Simulation summary

Q: What does LDA give for Si-doped rutile TiO$_2$ (3 Si replacing Ti in 8 formula units) (one quasi-random cell, stress-free, space group C2/m, the ideal rutile cell's axes a ≤ b) (remark: not checked against measurements; functionals give different space groups)?
A: The lattice constant a is 4.407 Å, the lattice constant b is 4.407 Å, the lattice constant c is 2.841 Å, the volume per formula unit is 27.59 Å³ and the largest deviation of a cell angle from 90° is 0.1 degrees.

Q: What does r²SCAN give for Ca and Zr co-doped wurtzite Al$_{0.75}$Sc$_{0.25}$N (2.08% and 2.08% of cation sites, respectively) (stress-free, one quasi-random Al34Sc12ZrCaN48 cell) (remark: not checked against measurements)?
A: The lattice constant a is 3.247 Å and the lattice constant c is 5.035 Å.

Task: estimate the LDA result for Ce-alloyed polar Pca2₁ ZrO$_2$ with Ce on 6.25% of cation sites (stress-free, one quasi-random Zr30Ce2O64 cell).
Answer: lattice constant a 5.229 Å, lattice constant b 5.043 Å and lattice constant c 5.059 Å

Q: What does r²SCAN give for polar orthorhombic (Pca21) HfO2 with Er on 12.5% of the cation sites and compensating vacancies on 3.12% of the O sites (stress-free, one quasi-random Hf28Er4O62 cell) (remark: not checked against measurements)?
A: The lattice constant a is 5.259 Å, the lattice constant b is 5.065 Å and the lattice constant c is 5.119 Å.

Q: What does GGA-PBEsol give for anatase TiO$_2$:Gd (2 Gd replacing Ti, 1 O vacancy, 8-formula-unit cell) (lowest arrangement found, stress-free, space group P1, the ideal anatase cell's axes a ≤ b) (remark: not checked against measurements; the anatase cell is probably only metastable; the anatase cell is partly reconstructed)?
A: The lattice constant a is 3.505 Å, the lattice constant b is 3.714 Å, the lattice constant c is 10.719 Å, the volume per formula unit is 34.61 Å³ and the largest deviation of a cell angle from 90° is 5.8 degrees.

Q: What does r2SCAN+rVV10 give for Ca-doped polar orthorhombic ZrO$_2$ (Pca2₁) with Ca on 3.12% of cation sites and charge-compensating vacancies on 1.56% of O sites ((001) film at -2% biaxial strain, one quasi-random Zr31CaO63 cell) (remark: not checked against measurements)?
A: The lattice constant a is 5.167 Å, the lattice constant b is 4.963 Å and the lattice constant c is 5.173 Å.

Q: What does LDA give for halite-type Al$_{0.67}$Sc$_{0.33}$N with boron replacing 12.5% of the host cations (stress-free, one quasi-random Al26Sc16B6N48 cell) (remark: not checked against measurements)?
A: The lattice constant a is 4.188 Å.

Q: What does LDA give for B3-type GaN with Yb at 25% cation-site occupancy (stress-free, one quasi-random Ga36Yb12N48 cell) (remark: not checked against measurements)?
A: The lattice constant a is 4.610 Å.

Q: What does GGA-PBEsol give for B3-type AlN with In at 50% cation-site occupancy (stress-free, one quasi-random Al24In24N48 cell) (remark: not checked against measurements)?
A: The lattice constant a is 4.672 Å.

Task: estimate the r2SCAN+rVV10 result for wurtzite AlN with Ca on 8.33% of the cation sites and Si on 8.33% of the cation sites ((0001) film at +2% biaxial strain, one quasi-random Al40Ca4Si4N48 cell) (remark: not checked against measurements).
Answer: lattice constant a 3.204 Å and lattice constant c 4.964 Å

Task: estimate the r2SCAN+rVV10 result for B3-type ZnO with Ca at 4.17% cation-site occupancy (stress-free, one quasi-random Zn46Ca2O48 cell) (remark: not checked against measurements).
Answer: lattice constant a 4.563 Å

Task: estimate the r²SCAN result for Be and Ti co-doped wurtzite AlN (16.7% and 16.7% of cation sites, respectively) (stress-free, one quasi-random Al32Be8Ti8N48 cell) (remark: not checked against measurements).
Answer: lattice constant a 3.114 Å and lattice constant c 4.884 Å

Q: What does r2SCAN+rVV10 give for AlN in the NaCl (B1) structure containing 16.7% calcium and 16.7% silicon on the metal sites (stress-free, one quasi-random Al32Ca8Si8N48 cell) (remark: not checked against measurements)?
A: The lattice constant a is 4.249 Å.

Task: estimate the r²SCAN result for beryllium-substituted bulk Al$_{0.67}$Sc$_{0.33}$N in the graphite-like hexagonal phase (sheets held planar, 12.5% of cations substituted, compensated by removing 4.17% of the nitrogen) (stress-free, one quasi-random Al26Sc16Be6N46 cell) (remark: not checked against measurements).
Answer: lattice constant a 3.410 Å and lattice constant c 4.314 Å

Task: estimate the GGA-PBEsol result for Al-doped polar orthorhombic ZrO$_2$ (Pca2₁) with Al on 6.25% of cation sites and charge-compensating vacancies on 1.56% of O sites ((111) film at -1% biaxial strain, one quasi-random Zr30Al2O63 cell) (remark: not checked against measurements; the polar phase is strongly distorted).
Answer: lattice constant a 5.226 Å, lattice constant b 5.026 Å and lattice constant c 5.037 Å

Task: estimate the LDA result for layered hexagonal AlN alloyed with Sc (25% of the cation sublattice), flat layers imposed (clamped to the wurtzite phase's (0001) plane at -2% biaxial strain, one quasi-random Al36Sc12N48 cell) (remark: not checked against measurements).
Answer: lattice constant a 3.139 Å and lattice constant c 4.486 Å

Task: estimate the r2SCAN+rVV10 result for a perovskite cell of 8 SrTiO$_3$ units with co-substitution of 6 Sr by Y and 6 Ti by Al (one quasi-random cell, stress-free, space group Pm, pseudocubic axes a ≤ b ≤ c) (remark: not checked against measurements).
Answer: lattice constant a 3.730 Å, lattice constant b 3.743 Å, lattice constant c 3.763 Å, volume per formula unit 52.53 Å³, mean bond angle at the anions that join octahedra 155.7 degrees and largest deviation of a cell angle from 90° 0.8 degrees

Q: What does r2SCAN+rVV10 give for Ca and Si co-doped wurtzite AlN (16.7% and 16.7% of cation sites, respectively) ((0001) film at +3% biaxial strain, one quasi-random Al32Ca8Si8N48 cell) (remark: not checked against measurements)?
A: The lattice constant a is 3.276 Å and the lattice constant c is 4.970 Å.

Task: estimate the r2SCAN+rVV10 result for wurtzite Al0.67Sc0.33N with Hf on 6.25% of the cation sites and compensating vacancies on 2.08% of the cation sites (stress-free, one quasi-random Al28Sc16Hf3N48 cell) (remark: not checked against measurements).
Answer: lattice constant a 3.310 Å and lattice constant c 4.947 Å

Task: estimate the r²SCAN result for LaNi$_2$Sn$_2$ [I4/mmm].
Answer: lattice constant a 4.465 Å and lattice constant c 10.446 Å
In experiments on it, a = 4.461, c = 10.19 Å (CeAl2Ga2 type).

Q: What does r2SCAN+rVV10 give for layered hexagonal AlN alloyed with B (16.7% of the cation sublattice), flat layers imposed (stress-free, one quasi-random Al40B8N48 cell) (remark: not checked against measurements)?
A: The lattice constant a is 3.121 Å and the lattice constant c is 4.507 Å.

Task: estimate the r²SCAN result for layered hexagonal (held flat) AlN with Ca on 25% of the cation sites and Ti on 25% of the cation sites (stress-free, one quasi-random Al24Ca12Ti12N48 cell) (remark: not checked against measurements).
Answer: lattice constant a 3.511 Å and lattice constant c 4.395 Å

Q: What does r2SCAN+rVV10 give for B3-type ZnO with Mg at 50% cation-site occupancy (stress-free, one quasi-random Zn24Mg24O48 cell) (remark: not checked against measurements)?
A: The lattice constant a is 4.543 Å.

Task: estimate the GGA-PBEsol result for zinc blende AlN with Mg on 12.5% of the cation sites and Zr on 12.5% of the cation sites (stress-free, one quasi-random Al36Mg6Zr6N48 cell) (remark: not checked against measurements).
Answer: lattice constant a 4.490 Å

Q: What does LDA give for Zn and Hf co-doped wurtzite AlN (8.33% and 8.33% of cation sites, respectively) (stress-free, one quasi-random Al40Zn4Hf4N48 cell) (remark: not checked against measurements)?
A: The lattice constant a is 3.143 Å and the lattice constant c is 4.970 Å.

Q: What does LDA give for wurtzite-structure Al$_{0.67}$Sc$_{0.33}$N with 8.33% of its cation sites occupied by B ((0001) film at +3% biaxial strain, one quasi-random Al28Sc16B4N48 cell) (remark: not checked against measurements)?
A: The lattice constant a is 3.326 Å and the lattice constant c is 4.588 Å.

Task: estimate the r2SCAN+rVV10 result for wurtzite AlN with La on 33.3% of the cation sites ((0001) film at +1% biaxial strain, one quasi-random Al32La16N48 cell) (remark: not checked against measurements).
Answer: lattice constant a 3.411 Å and lattice constant c 5.355 Å

Q: What does r²SCAN give for wurtzite-structure Ga$_{0.75}$Sc$_{0.25}$N with 2.08% of its cation sites occupied by Gd (stress-free, one quasi-random Ga35Sc12GdN48 cell) (remark: not checked against measurements)?
A: The lattice constant a is 3.286 Å and the lattice constant c is 5.220 Å.

Task: estimate the HSE06 result for Mg and W co-doped wurtzite GaN (25% and 8.33% of cation sites, respectively) (stress-free, one quasi-random Ga32Mg12W4N48 cell) (remark: not checked against measurements).
Answer: lattice constant a 3.260 Å and lattice constant c 5.222 Å

Task: estimate the r2SCAN+rVV10 result for La-doped polar orthorhombic ZrO$_2$ (Pca2₁) with La on 6.25% of cation sites and charge-compensating vacancies on 1.56% of O sites ((001) film at +3% biaxial strain, one quasi-random Zr30La2O63 cell) (remark: not checked against measurements).
Answer: lattice constant a 5.459 Å, lattice constant b 5.239 Å and lattice constant c 5.046 Å

Q: What does GGA-PBEsol give for wurtzite Ga0.75Sc0.25N with In on 8.33% of the cation sites (stress-free, one quasi-random Ga32Sc12In4N48 cell) (remark: not checked against measurements)?
A: The lattice constant a is 3.296 Å and the lattice constant c is 5.243 Å.

Task: estimate the r²SCAN result for wurtzite-structure GaN with 16.7% of its cation sites occupied by Y ((0001) film at 0% biaxial strain, one quasi-random Ga40Y8N48 cell) (remark: not checked against measurements).
Answer: lattice constant a 3.292 Å and lattice constant c 5.258 Å